Simulation summary

SnMe(NMe2)3 adsorbed on α-cristobalite SiO2(101) with 4.9 single silanols per nm², coverage 0.61 per nm², intact by r2SCAN+rVV10 (remark: this method missed its lab check) -> adsorption energy (negative if bound) -1.43 eV
BCl3 adsorbed on hydroxylated monoclinic HfO2(-111), with 2.3 terminal OH, 2.3 bridging OH and 2.3 H2O per nm², coverage 0.76 per nm², intact by r2SCAN+rVV10 in VASP (remark: not checked against measurements; partly dissociated, with a bond stretched by over 18%; a bond of the surface opens) -> adsorption energy (negative if bound) -2.07 eV
Ta(NMe2)5 adsorbed on hydroxylated α-Al2O3(0001), with 15.3 bridging OH per nm², molecular adsorption, coverage 0.73 nm⁻² by HSE06-D3//r2SCAN+rVV10 (remark: not checked against measurements) -> adsorption energy (negative if bound) -1.04 eV
SiHCl₃ adsorbed on the Ru(0001) surface by optB88-vdW//rev-vdW-DF2 (remark: the same calculation in rev-vdW-DF2 missed its lab check; some starts fell apart, so it may be short-lived) -> adsorption energy (negative if bound) -0.60 eV, formation energy (against HCl(g), SiH4(g) and H2(g)) -3.10 eV